DFT results

Formula, System, Theory, Remark, Result
amorphous SiO2 with 4.1 OH per nm², "reaction C7H5O2* + H* → PhCOOH at a full inhibitor layer of benzoic acid (bound by PhCOOH + OH* → C7H5O2* + H2O; 3.4 per nm²), 1.45 nm² cell", transition-state theory on ωB97M-V//r2SCAN+rVV10, r2SCAN+rVV10 missed its lab check on layers' densities and losses; an unconfirmed saddle; one patch of a glass that a learned potential made; the loss may only thin the layer; the slab has a lower form; with estimated vibrations, "log10 of the net rate per site in s⁻¹ at 150 °C, ignoring competing reactions -2.0; log10 of the net rate per site in s⁻¹ at 250 °C, ignoring competing reactions 2.0; log10 of the net rate per site in s⁻¹ at 350 °C, ignoring competing reactions 4.6; log10 of the net rate per site in s⁻¹ at 450 °C, ignoring competing reactions 6.5"
clean W(110), "reaction [C6H5N]H* + Ta(NtBu)(NMe2)3 → [C6H5N]Ta(NtBu)(NMe2)2* + HNMe2 (Ta(NtBu)(NMe2)3 = (tert-butylimido)tris(dimethylamido)tantalum) at a full inhibitor layer of aniline (bound by aniline → C6H6N* + ½ H2; 2.7 per nm²), less one molecule per cell,, 1.48 nm² periodic slab, gas held at 10 Pa", transition-state theory on r2SCAN+rVV10, "not checked against measurements; from a constrained structure, not a true saddle; its electronic state is in doubt; with estimated vibrations", "log10 of the net rate per site in s⁻¹ at 150 °C, ignoring competing reactions -0.8; log10 of the net rate per site in s⁻¹ at 250 °C, ignoring competing reactions -2.0; log10 of the net rate per site in s⁻¹ at 350 °C, ignoring competing reactions -2.7"
a-HfO₂ with an OH site density of 6.7 sites/nm², "reaction O-H* + Si2H6 → O-SiH3* + SiH4, 1.19 nm² periodic slab, gas held at 10 Pa", transition-state theory on r2SCAN+rVV10, this method missed its lab check on sticking probabilities; one patch of a glass that a learned potential made; with estimated vibrations, "log10 of the net rate per site in s⁻¹ at 150 °C, ignoring competing reactions -4.7; log10 of the net rate per site in s⁻¹ at 250 °C, ignoring competing reactions -3.9; log10 of the net rate per site in s⁻¹ at 350 °C, ignoring competing reactions -3.3; log10 of the net rate per site in s⁻¹ at 450 °C, ignoring competing reactions -2.9"
clean amorphous Al₂O₃, "reaction [C6H5N]H* + Ru(EtCp)2 → [C6H5N]Ru(EtCp)* + EtCpH (Ru(EtCp)2 = bis(ethylcyclopentadienyl)ruthenium) at a full inhibitor layer of aniline (bound by aniline → C6H6N* + H*; 2.7 per nm²), 1.11 nm² periodic slab, gas held at 10 Pa", transition-state theory on rev-vdW-DF2//r2SCAN+rVV10, not checked against measurements; an unconfirmed saddle; one patch of a glass that a learned potential made; the separated products may be too high; with estimated vibrations, "log10 of the net rate per site in s⁻¹ at 150 °C, ignoring competing reactions -31.6; log10 of the net rate per site in s⁻¹ at 250 °C, ignoring competing reactions -25.7; log10 of the net rate per site in s⁻¹ at 350 °C, ignoring competing reactions -21.7"
clean β-Mo₂N-type tetragonal W₂N(001), "reaction Hf(NMe2)4 → C8H23HfN4* + H* (by C-H scission, on the surface's metal atoms; Hf(NMe2)4 = tetrakis(dimethylamido)hafnium), 1.46 nm² periodic slab, gas held at 10 Pa", transition-state theory on optB88-vdW//r2SCAN+rVV10, r2SCAN+rVV10 missed its lab check on sticking probabilities; its electronic state is in doubt; the slab has a lower form, "log10 of the net rate per site in s⁻¹ at 150 °C, ignoring competing reactions 4.1; log10 of the net rate per site in s⁻¹ at 250 °C, ignoring competing reactions 4.1; log10 of the net rate per site in s⁻¹ at 350 °C, ignoring competing reactions 4.0; log10 of the net rate per site in s⁻¹ at 450 °C, ignoring competing reactions 4.0"
a-WO₃ surface (4.1 OH nm⁻²) representing the native oxide of tungsten, "reaction C6H11* + H2O → C6H12O + H* at a full inhibitor layer of 3-hexyne (bound by hexyne + H* → C6H11*; 2.7 per nm²), 1.46 nm² periodic slab, gas held at 10 Pa", transition-state theory on optB88-vdW//r2SCAN+rVV10, "r2SCAN+rVV10 missed its lab check on layers' densities and losses; an approximate top, which may be no true saddle; one patch of a glass that a learned potential made; the loss may only thin the layer; with estimated vibrations", "log10 of the net rate per site in s⁻¹ at 150 °C, ignoring competing reactions -18.6; log10 of the net rate per site in s⁻¹ at 250 °C, ignoring competing reactions -14.6; log10 of the net rate per site in s⁻¹ at 350 °C, ignoring competing reactions -11.8; log10 of the net rate per site in s⁻¹ at 450 °C, ignoring competing reactions -9.8"
bare Co(0001), "reaction C4H7O* + H2O → butanal + OH* at a full inhibitor layer of butanal (bound by butanal → C4H7O* + ½ H2; 6.1 per nm²), 1.47 nm² cell, gas at 10 Pa", transition-state theory on rev-vdW-DF2//r2SCAN+rVV10, r2SCAN+rVV10 missed its lab check on layers' densities and losses; a higher saddle may lie on the way; other bonds change too, "log10 of the net rate per site in s⁻¹ at 150 °C, ignoring competing reactions -14.3; log10 of the net rate per site in s⁻¹ at 250 °C, ignoring competing reactions -11.5; log10 of the net rate per site in s⁻¹ at 350 °C, ignoring competing reactions -9.6; log10 of the net rate per site in s⁻¹ at 450 °C, ignoring competing reactions -8.1"
clean Ir(111), "reaction MoCl5 → MoCl4* + Cl* at a full inhibitor layer of (dimethylamino)trimethylsilane (bound by SiMe3(NMe2) → SiC5H14N* + ½ H2; 1.9 per nm²), 1.59 nm² periodic slab, gas held at 10 Pa", transition-state theory on rev-vdW-DF2//r2SCAN+rVV10, "not checked against measurements; from a constrained structure, not a true saddle; the adsorbed precursor is ionized, so this holds only at about one per cell; the inhibitors move aside, over an unknown barrier; the product can fall back, so it assumes a further step that takes 1 s; the rate leaves out the wait in a deeper state, so may be far too fast; the top may be a constrained point on the way into the layer; the top may be too high; with estimated vibrations", "log10 of the net rate per site in s⁻¹ at 250 °C, ignoring competing reactions 0.7"